r²SCAN+D3 gives V6O13 [C2/m] a magnetization M of 0.21 μB per atom.
SCAN predicts that rocksalt LaTe [Fm-3m] has a ΔHf of -1.75 eV per atom. Measurements on LaTe (Fm-3m) find a formation enthalpy of -279.2 kJ/mol (298 K, Knudsen effusion mass spectrometry).